Calculated properties

crystal, space group, method, result
cubic barium protactinium oxide BaPaO₃, Pm3̄m, HSE06 hybrid DFT, sizes of the largest moments within atomic spheres (Pa) 0.74 μB
PrNdN2, R-3m, r2SCAN meta-GGA, volume 17 Å³/atom
tetragonal lithium silver chloride LiAg₅Cl₈, I4̄, r2SCAN meta-GGA, nearest neighbours (Li–Cl) 2.43 Å; nearest neighbours (Ag–Cl) 2.54 Å
Zr6IrZn5, Cmmm, r2SCAN meta-GGA, elastic constant (C44) 56.7 GPa; elastic constant (C55) 62.9 GPa; elastic constant (C66) 17.9 GPa
hexagonal intermetallic Ti₂CoGa₃, P6₃/mmc, r2SCAN meta-GGA, field gradient Vzz (Ti) 0.78 ×10²¹ V/m²; field gradient's asymmetry (Ti) 0.00; quadrupole coupling size (Ti) 4.67 MHz; highest NQR line (Ti) 1.00 MHz; field gradient Vzz (Co) 1.18 ×10²¹ V/m²; field gradient's asymmetry (Co) 0.00
Li2Sc2USe6, C2/m, r2SCAN shifted to the HSE06 gap, refractive index at long wavelengths 2.49; electronic permittivity 6.20; refractive index at 589 nm 2.68; birefringence at long wavelengths 0.217; birefringence at 589 nm 0.307; onset of direct absorption at 1 per μm 2.51 eV
trigonal rubidium potassium lead fluoride RbKPbF₆, P3̄1c, r2SCAN meta-GGA, mean Bader basin volume (Rb) 27.7 Å³; mean Bader basin volume (K) 20.2 Å³; mean Bader basin volume (Pb) 13.1 Å³; mean Bader basin volume (F) 18.7 Å³
monoclinic intermetallic BaPt₂In₃, C2/m, r2SCAN meta-GGA, states at Fermi level with spin-orbit coupling 0.40 per eV per atom